First-principles data

When TiO2 in its rutile form ((100) film at +0.5% biaxial strain, space group Pnnm, the ideal rutile cell's axes, single domain at 0 K and fixed strain) is calculated with r2SCAN+rVV10 with PBEsol's Born charges and ε∞ (remark: this method missed its lab check; undoped rutile TiO2 comes out much too soft), the effective dielectric constant perpendicular to the film plane over a ±1 MV/cm field range is 222, the induced out-of-plane polarisation at a field of 1 MV/cm is 19.58 μC cm⁻² and the stored energy density at an out-of-plane field of 1 MV/cm is 8.34 J/cm³.
We ran PBEsol on CaTiO3 (perovskite, 8 f.u.) with 1 Mg-for-Ti and 2 Ta-for-Ti substitutions (lowest-energy config. found, stress = 0, SG P1, pseudocubic a ≤ b ≤ c, single domain, 0 K, const. strain) (remark: the same calculation in r2SCAN+rVV10 missed its lab check; seems to include a switch that may be irreversible; the cell is polar, so this may be a frozen ferroelectric's response; r2SCAN+rVV10 overestimates undoped CaTiO3's permittivity) and found that its secant permittivity along b between ±1 MV/cm is 132, its polarization change ΔP along b under a field of 1 MV/cm applied in the stiffer sense is 9.39 μC cm⁻², its stored energy density U under an electric field of 1 MV/cm in the less polarizable sense along b is 3.94 J/cm³, its induced polarization along b at 1 MV/cm for the field polarity with the larger response is 13.88 μC cm⁻² and its volumetric capacitive energy density at 1 MV cm⁻¹ along b, for the field sign giving the larger induced polarization is 4.01 J/cm³.
We ran LDA on rutile-phase TiO2 with 1 substitutional Zr on the Ti sublattice per 8-formula-unit supercell ((110) film coherently strained to SnO2, space group Cm, ideal rutile axes with a ≤ b, single domain, constant strain, T = 0 K) (remark: the same calculation in r2SCAN+rVV10 missed its lab check; functionals give different space groups; for one orientation of the dopants; the cell is polar, so this may be a frozen ferroelectric's response; undoped rutile TiO2 comes out much too soft) and found that its effective dielectric constant perpendicular to the film plane over a ±1 MV/cm field range is 78.8, its induced out-of-plane polarisation at a field of 1 MV/cm is 6.89 μC cm⁻² and its stored energy density at an out-of-plane field of 1 MV/cm is 3.19 J/cm³.
We ran LDA on rutile-phase TiO2 with 1 substitutional Zr on the Ti sublattice per 8-formula-unit supercell (single-domain C2/m phase at 0 K, (001) thin film with 0% in-plane biaxial strain, axes as in undistorted rutile, a ≤ b, strain held fixed) (remark: the same calculation in r2SCAN+rVV10 missed its lab check; undoped rutile TiO2 comes out much too soft) and found that its effective dielectric constant perpendicular to the film plane over a ±1 MV/cm field range is 202, its induced out-of-plane polarisation at a field of 1 MV/cm is 17.78 μC cm⁻² and its stored energy density at an out-of-plane field of 1 MV/cm is 8.47 J/cm³.
When MgO:Be (rock salt, 1 Be_Mg in 16 f.u.) ((001) film clamped to the lattice of TiN, space group Cm, pseudocubic axes a ≤ b, single domain at 0 K and fixed strain) is calculated with r2SCAN+rVV10 with PBEsol's Born charges and ε∞ (remark: not checked against measurements; r2SCAN+rVV10 misses the rise in permittivity seen in real (Be,Mg)O films), the effective dielectric constant perpendicular to the film plane over a ±1 MV/cm field range is 8.99, the induced out-of-plane polarisation at a field of 1 MV/cm is 0.71 μC cm⁻² and the stored energy density at an out-of-plane field of 1 MV/cm is 0.35 J/cm³.
We ran PBEsol on perovskite-phase CaTiO3 with Ca and O vacancies (1 and 1, respectively, per 8 formula units) (lowest-energy config. found, stress = 0, SG P1, pseudocubic a ≤ b ≤ c, single domain, 0 K, const. strain) (remark: the same calculation in r2SCAN+rVV10 missed its lab check; functionals give different space groups; seems to include a switch that may be irreversible; the cell is polar, so this may be a frozen ferroelectric's response; r2SCAN+rVV10 overestimates undoped CaTiO3's permittivity) and found that its c-axis large-signal dielectric constant κ for a ±1 MV/cm field swing is 160, its field-induced polarization at 1 MV/cm along c (stiffer field polarity) is 14.06 μC cm⁻², its stored energy density at 1 MV/cm along c (stiffer field polarity) is 3.60 J/cm³, its field-induced polarization at 1 MV/cm along c (softer field polarity) is 14.08 μC cm⁻² and its stored energy density at 1 MV/cm along c (softer field polarity) is 3.70 J/cm³.
We ran r2SCAN+rVV10 with PBEsol's Born charges and ε∞ on an anatase cell of 8 TiO2 units with 4 Sc and 4 Ta occupying Ti positions (energetically most favorable arrangement found, stress-free cell (P2/c), referred to ideal anatase axes with a ≤ b, mechanically clamped single-domain response at 0 K) (remark: this method missed its lab check) and found that its secant permittivity along b between ±1 MV/cm is 15.7, its b-axis polarization induced by an electric field of 1 MV/cm is 1.30 μC cm⁻² and its energy storage density at 1 MV/cm along b is 0.65 J/cm³.
When TiO2 in the rutile structure with Ga on 2 of the Ti sites and 1 O site left vacant in 8 formula units (single-domain (110) thin film coherent with RuO2, at 0 K and constant strain, energetically preferred among sampled configurations, P1 structure, axes a ≤ b of the rutile parent cell) is calculated with LDA (remark: the same calculation in r2SCAN+rVV10 missed its lab check; for one orientation of the dopants; the cell is polar, so this may be a frozen ferroelectric's response; undoped rutile TiO2 comes out much too soft), the effective dielectric constant perpendicular to the film plane over a ±1 MV/cm field range is 82.4, the field-induced polarization perpendicular to the film at 1 MV/cm, for the stiffer field polarity is 5.62 μC cm⁻² and the capacitive energy density at 1 MV/cm (E ⊥ film plane, stiffer bias direction) is 2.69 J/cm³.
When TiO2 in the rutile structure with Al on 2 of the Ti sites and 1 O site left vacant in 16 formula units (lowest-energy ordering sampled, (101) thin film, biaxial misfit strain of -1%, P1 structure, undistorted rutile axes, clamped single domain at 0 K) is calculated with PBEsol (remark: the same calculation in r2SCAN+rVV10 missed its lab check; the rutile cell can't hold a distortion that may lower it; for one orientation of the dopants; seems to include a switch that may be irreversible; the cell is polar, so this may be a frozen ferroelectric's response; undoped rutile TiO2 comes out much too soft), the effective dielectric constant perpendicular to the film plane over a ±1 MV/cm field range is 226, the field-induced polarization perpendicular to the film at 1 MV/cm, for the stiffer field polarity is 17.00 μC cm⁻² and the capacitive energy density at 1 MV/cm (E ⊥ film plane, stiffer bias direction) is 5.50 J/cm³.
We ran LDA on perovskite SrHfO3 with 2 Ta substituting for Hf and 1 Sr vacancy per 8 formula units (lowest-energy config. found, stress = 0, SG P1, pseudocubic a ≤ b ≤ c, single domain, 0 K, const. strain) (remark: not checked against measurements; the cell is polar, so this may be a frozen ferroelectric's response) and found that its secant permittivity along b between ±1 MV/cm is 35.0, its polarization change ΔP along b under a field of 1 MV/cm applied in the stiffer sense is 3.00 μC cm⁻², its stored energy density U under an electric field of 1 MV/cm in the less polarizable sense along b is 1.49 J/cm³, its induced polarization along b at 1 MV/cm for the field polarity with the larger response is 3.03 μC cm⁻² and its volumetric capacitive energy density at 1 MV cm⁻¹ along b, for the field sign giving the larger induced polarization is 1.52 J/cm³.
We ran PBEsol on TiO2 in the rutile structure with Ti partially replaced by In and W (2 and 1, respectively, in 8 formula units) (stress-free orthorhombic cell (Imm2), most stable ordering examined, axes of the rutile prototype with a ≤ b, constant-strain values for one domain at 0 K) (remark: the same calculation in r2SCAN+rVV10 missed its lab check; the cell is polar, so this may be a frozen ferroelectric's response; undoped rutile TiO2 comes out much too soft) and found that its secant permittivity along b between ±1 MV/cm is 98.2, its polarization change ΔP along b under a field of 1 MV/cm applied in the stiffer sense is 8.56 μC cm⁻², its stored energy density U under an electric field of 1 MV/cm in the less polarizable sense along b is 3.24 J/cm³, its induced polarization along b at 1 MV/cm for the field polarity with the larger response is 8.64 μC cm⁻² and its volumetric capacitive energy density at 1 MV cm⁻¹ along b, for the field sign giving the larger induced polarization is 3.29 J/cm³.
We ran PBEsol on the perovskite compound BaSnO3 (film orientation: (001), biaxial strain: -3%, space group: I4/mcm, axes: pseudocubic with a ≤ b, single domain, fixed strain, 0 K) (remark: not checked against measurements) and found that its effective dielectric constant perpendicular to the film plane over a ±1 MV/cm field range is 23.5, its induced out-of-plane polarisation at a field of 1 MV/cm is 1.99 μC cm⁻² and its stored energy density at an out-of-plane field of 1 MV/cm is 0.98 J/cm³.
We ran r2SCAN+rVV10 with PBEsol's Born charges and ε∞ on SrTiO3 (perovskite, 4 f.u.) with 1 Ga-for-Ti and 1 Ta-for-Ti substitutions (lowest-energy config. found, stress = 0, SG P4, pseudocubic a ≤ b ≤ c, single domain, 0 K, const. strain) (remark: this method missed its lab check; functionals disagree on whether it's polar; the cell is polar, so this may be a frozen ferroelectric's response; omits the quantum motion that keeps real SrTiO3 non-polar) and found that its secant permittivity along b between ±1 MV/cm is 71.9, its b-axis polarization induced by an electric field of 1 MV/cm is 6.28 μC cm⁻² and its energy storage density at 1 MV/cm along b is 3.04 J/cm³.
When P/N co-substituted rutile TiO2 (1 Ti-site P and 1 O-site N per 8 f.u.) (most stable configuration found, fully relaxed cell, P1 symmetry, parent rutile axes a ≤ b, monodomain response at 0 K and fixed strain) is calculated with r2SCAN+rVV10 with PBEsol's Born charges and ε∞ (remark: this method missed its lab check; the cell is polar, so this may be a frozen ferroelectric's response; undoped rutile TiO2 comes out much too soft), the secant permittivity along b between ±1 MV/cm is 79.3, the polarization change ΔP along b under a field of 1 MV/cm applied in the stiffer sense is 6.51 μC cm⁻², the stored energy density U under an electric field of 1 MV/cm in the less polarizable sense along b is 3.19 J/cm³, the induced polarization along b at 1 MV/cm for the field polarity with the larger response is 7.36 μC cm⁻² and the volumetric capacitive energy density at 1 MV cm⁻¹ along b, for the field sign giving the larger induced polarization is 3.74 J/cm³.
We ran r2SCAN+rVV10 with PBEsol's Born charges and ε∞ on Al-substituted anatase TiO2 with 2 Al on the Ti sublattice and 1 vacancy on the O sublattice per 8 f.u. (one SQS realization, zero-stress geometry, symmetry P-1, undistorted anatase axes a ≤ b, monodomain at 0 K with strain held fixed) (remark: this method missed its lab check; the anatase cell is partly reconstructed) and found that its secant permittivity along b between ±1 MV/cm is 21.1, its b-axis polarization induced by an electric field of 1 MV/cm is 1.78 μC cm⁻² and its energy storage density at 1 MV/cm along b is 0.89 J/cm³.
When RP Sr2TiO4 (film orientation: (001), biaxial strain: 0%, SG: I4/mmm, axes: ideal RP cell, a ≤ b, T: 0 K, single domain, constant strain) is calculated with PBEsol (remark: the same calculation in r2SCAN+rVV10 missed its lab check), the effective dielectric constant perpendicular to the film plane over a ±1 MV/cm field range is 19.8, the induced out-of-plane polarisation at a field of 1 MV/cm is 1.67 μC cm⁻² and the stored energy density at an out-of-plane field of 1 MV/cm is 0.83 J/cm³.